Q: What does r2SCAN+rVV10 give for Ag2PdGeSe4 (I-4)?
A: The permittivity at 633 nm (ε1) is 1.7 and the permittivity at 633 nm (ε2) is 4.4.

Q: What does r²SCAN give for ordered ScSe₀.₂S₀.₈ (Immm, orthorhombic)?
A: The permittivity at 633 nm (ε1) is -5.7 and the permittivity at 633 nm (ε2) is 2.5.